Computed values

ordered Sn0.25Si0.75 [R-3m], using the GeSi3 cell parameters by r2SCAN (remark: without LO-TO splitting) → ω_max(Γ) 551 cm-1